Computed values

monoclinic Rb2GeS3 (C2/m)
functional: r2SCAN+rVV10
shear modulus: 7 GPa
Young's modulus: 19 GPa

VNiAs (Pnma)
functional: DFT (r2SCAN)
shear modulus: 77 GPa
Young's modulus: 198 GPa

tetragonal intermetallic Sc3Ni2 (I4/mmm)
functional: DFT (r2SCAN)
shear modulus: 40 GPa
Young's modulus: 105 GPa

monoclinic BaBiSb (barium bismuth antimonide) (P21/m)
functional: DFT (r2SCAN)
shear modulus: 16 GPa
Young's modulus: 41 GPa

LaPaS4 (R-3m)
functional: DFT (r2SCAN)
shear modulus: 30 GPa
Young's modulus: 81 GPa

tetragonal HoCoGe3 (holmium cobalt germanide) (I4mm)
functional: DFT (r2SCAN)
shear modulus: 52 GPa
Young's modulus: 135 GPa

Li3YIn4 (R-3m)
functional: r2SCAN+rVV10
shear modulus: 13 GPa
Young's modulus: 36 GPa

tetragonal Ca2PbSnTe4 (calcium lead tin telluride) (P4/mmm)
functional: r2SCAN+rVV10
shear modulus: 26 GPa
Young's modulus: 65 GPa